Q: What does r2SCAN give for LaGdCu2O4 in P-3m1?
A: The average atomic basin volume of lanthanum from Bader analysis is 18.9 Å³, the average atomic basin volume of gadolinium from Bader analysis is 15.7 Å³, the average atomic basin volume of copper from Bader analysis is 21.2 Å³ and the average atomic basin volume of oxygen from Bader analysis is 14.9 Å³.